Simulation summary

dipalladium silicide(100) surface (space group P4/nmm), thickness t = 5.6 Å by r²SCAN -> N(E) within ~0.2 eV of EF 0.432 states/eV per atom